NbAg$_2$ (P6/mmm) / HSE06 / N(E) within ~0.2 eV of E$_F$ 0.207 states/eV per atom / avg. Fermi velocity v$_F$ 6.557 10⁵ m/s
ordered SnS$_{1.5}$Te$_{0.5}$ (P3m1), uniaxial strain ∥ [1$\bar{1}$00]: +1.5% / SCAN / N(E) within ~0.2 eV of E$_F$ 0.235 states/eV per atom
NaSrSnBiO$_6$ (F$\bar{4}$3m) / r2SCAN (remark: doubtful) / N(E) within ~0.2 eV of E$_F$ 0.181 states/eV per atom
famatinite Cu$_3$SbS$_4$ (I$\bar{4}$2m) / r2SCAN / N(E) within ~0.2 eV of E$_F$ 0.143 states/eV per atom
Sc$_3$Cu$_4$ (I4/mmm), biaxially strained by -1.6% in the (001) plane / HISS / N(E) within ~0.2 eV of E$_F$ 0.355 states/eV per atom / spin polarisation of the electronic states near the Fermi level 22.94 % / maximum local spin moment 0.329 Bohr magnetons
MgSnSe$_2$ (P4/mmm) / r2SCAN / N(E) within ~0.2 eV of E$_F$ 0.042 states/eV per atom
LiCoN (Pmn2$_1$), biaxially strained by +1.5% in the (010) plane / PBEsol / N(E) within ~0.2 eV of E$_F$ 0.517 states/eV per atom / E$_{strained}$ − E$_{unstrained}$ 2.662 meV per atom / average in-plane normal stress (+ tensile, − compressive) 3.044 GPa
NiAs-type TiTe (P63/mmc), at 4.5 GPa / r2SCAN+D3(BJ)-ATM / N(E) within ~0.2 eV of E$_F$ 0.606 states/eV per atom / avg. Fermi velocity v$_F$ 2.190 10⁵ m/s
CaAg2Ge2 (I4/mmm) / TM / N(E) within ~0.2 eV of E$_F$ 0.294 states/eV per atom
Mg5Y (P4/mmm) / optPBE-vdW / N(E) within ~0.2 eV of E$_F$ 0.569 states/eV per atom
KZrTe$_2$ (R3m) / r2SCAN / N(E) within ~0.2 eV of E$_F$ 0.590 states/eV per atom / avg. Fermi velocity v$_F$ 3.818 10⁵ m/s / Voigt–Reuss–Hill shear modulus 21.24 GPa / aggregate Young's modulus Y (VRH) 53.53 GPa / C11 63.08 GPa / C12 21.93 GPa
Y$_3$RhAgPdGa$_3$ (P$\bar{6}$), uniaxial strain ∥ [11$\bar{2}$0]: -1.5% / HSE06 / N(E) within ~0.2 eV of E$_F$ 0.666 states/eV per atom / E$_{strained}$ − E$_{unstrained}$ 1.014 meV per atom / uniaxial tensile stress (negative in compression) -0.762 GPa
Hf$_2$Ni$_3$CuGa$_2$ (P3m1), uniaxial [0001] strain of +1.5%, laterally clamped / r2SCAN / N(E) within ~0.2 eV of E$_F$ 0.374 states/eV per atom / E$_{strained}$ − E$_{unstrained}$ 2.771 meV per atom / uniaxial tensile stress (negative in compression) 4.123 GPa
Y$_2$AuMg (Fm$\bar{3}$m), biaxially strained by -1% in the (111) plane / mBEEF / N(E) within ~0.2 eV of E$_F$ 0.701 states/eV per atom / avg. Fermi velocity v$_F$ 4.053 10⁵ m/s / E$_{strained}$ − E$_{unstrained}$ 1.986 meV per atom / average in-plane normal stress (+ tensile, − compressive) -1.275 GPa
LaYNi$_4$Ga$_2$ (P$\bar{6}$m2), biaxially strained by +1.2% in the (0001) plane / HSE06 / N(E) within ~0.2 eV of E$_F$ 0.466 states/eV per atom / E$_{strained}$ − E$_{unstrained}$ 3.438 meV per atom / average in-plane normal stress (+ tensile, − compressive) 2.572 GPa
SnTe$_3$ (P4/nmm), initial structure: P4/nmm / vdW-DF-cx / N(E) within ~0.2 eV of E$_F$ 0.472 states/eV per atom
La$_2$Pd$_3$CuIn$_4$ (P$\bar{4}$m2) / LDA (VWN) / N(E) within ~0.2 eV of E$_F$ 0.697 states/eV per atom
AuAlSe$_2$ (R3m) / vdW-DF-cx / N(E) within ~0.2 eV of E$_F$ 0.156 states/eV per atom / avg. Fermi velocity v$_F$ 3.409 10⁵ m/s
PdSnBiSb (Pm), on the lattice of NiSnBiSb / PBEsol / N(E) within ~0.2 eV of E$_F$ 0.466 states/eV per atom
VAl2 (I4/mmm) / r2SCAN+D3(BJ) (remark: not the ground state) / N(E) within ~0.2 eV of E$_F$ 0.670 states/eV per atom / avg. Fermi velocity v$_F$ 3.390 10⁵ m/s / spin polarisation of the electronic states near the Fermi level 25.39 % / maximum local spin moment 0.804 Bohr magnetons
CdSe (Fm-3m), +1.5% uniaxial strain along [001] / AM05 / N(E) within ~0.2 eV of E$_F$ 0.303 states/eV per atom / avg. Fermi velocity v$_F$ 4.075 10⁵ m/s / E$_{strained}$ − E$_{unstrained}$ 1.078 meV per atom / uniaxial tensile stress (negative in compression) 1.190 GPa
ZrPd (P4/nmm), cell parameters taken from NbPd / HSE06 / N(E) within ~0.2 eV of E$_F$ 0.540 states/eV per atom / Voigt–Reuss–Hill shear modulus 64.92 GPa / aggregate Young's modulus Y (VRH) 177.2 GPa / C11 254.2 GPa / C12 219.7 GPa / C13 172.3 GPa
Rh$_4$Cu$_2$In$_2$BC (I4/mmm), shear strain of +6.75% between the [110] and [001] directions / HSE12 / N(E) within ~0.2 eV of E$_F$ 0.159 states/eV per atom / E$_{strained}$ − E$_{unstrained}$ 6.364 meV per atom / tangential stress 2.367 GPa
Co3CuAg4 (P4/mmm) / WC / N(E) within ~0.2 eV of E$_F$ 0.983 states/eV per atom / spin polarisation of the electronic states near the Fermi level -71.20 % / maximum local spin moment 1.733 Bohr magnetons
UPt2 (Cmcm) / optPBE-vdW / N(E) within ~0.2 eV of E$_F$ 2.304 states/eV per atom / spin polarisation of the electronic states near the Fermi level 67.70 % / maximum local spin moment 1.546 Bohr magnetons
Ti4IrNi3 (R-3m), +0.8% biaxial strain in the (0001) plane / HSE06 / N(E) within ~0.2 eV of E$_F$ 0.785 states/eV per atom / E$_{strained}$ − E$_{unstrained}$ 1.411 meV per atom / average in-plane normal stress (+ tensile, − compressive) 1.640 GPa
Nb$_4$P$_5$ (I4/m), biaxially strained by +0.5% in the (001) plane / r2SCAN / N(E) within ~0.2 eV of E$_F$ 0.509 states/eV per atom
Nb$_2$Ti$_3$V$_4$ (P$\bar{3}$m1) / PBEsol / N(E) within ~0.2 eV of E$_F$ 1.283 states/eV per atom
Sr$_2$MgSn$_3$ (Cm) / optB88-vdW / N(E) within ~0.2 eV of E$_F$ 0.248 states/eV per atom
Zr$_4$FeCo (I422) / WC / N(E) within ~0.2 eV of E$_F$ 0.942 states/eV per atom
CuCoNiSn$_2$ (P3m1) / r2SCAN / N(E) within ~0.2 eV of E$_F$ 0.523 states/eV per atom
Y5LiIn4 (P4/mmm) / PBEsol / N(E) within ~0.2 eV of E$_F$ 0.675 states/eV per atom